Calculated properties

H_ad–Ni_Mo complex, free-standing 2H-phase MoS2 single layer by HSE06 (remark: such sites, shapes and spins missed their lab check) → distance from the Ni atom to its nearest neighbour, S (charge +1) 2.20 Å, Bader charge of the Ni atom (charge +1) 0.52 e, distance from the H atom to its nearest neighbour, S (charge +1) 1.35 Å, height of the H atom above the sheet's outer atomic plane (charge +1) 1.18 Å, Bader charge of the H atom (charge +1) 0.03 e, net spin moment (charge 0) 1 μB